- Ag replacing Co at the Σ11 (113)[11̄0] STGB in fluorite-structure CoSi₂, 1 solute atom per 0.94 nm²: r2SCAN (remark: not checked against measurements) minimum segregation energy over all sites, relative to a substitutional site in bulk CoSi₂ (negative if bound) -0.80 eV